First-principles data

amorphous InGaZnO4 (cooled at 3 K/ps), O atom (bonded to 1 In and 3 Zn; 3.36 Å from the defect) at an O vacancy (charge 0; the missing O was bonded to 1 Ga and 3 Zn; nearest metals Ga at 1.6 Å, Zn at 1.8 Å, Zn at 1.8 Å, Zn at 3.1 Å and Ga at 3.4 Å) by HSE06 on r2SCAN geometries (remark: such values missed their lab check; a learned potential made the glass) => ¹⁷O quadrupole coupling constant (C_Q) 3.16 MHz